| formula | system | theory | remark | integrated spin density summed over all Si sites [electrons] | integrated spin density summed over all Zr sites [electrons] |
|---|---|---|---|---|---|
| diamond cubic Si | zirconium interstitial, charge state 0, S = 1, approximately C_3v symmetry | hybrid DFT (HSE06) | the ground state is unsure; not fully relaxed | 1.42 | 0.58 |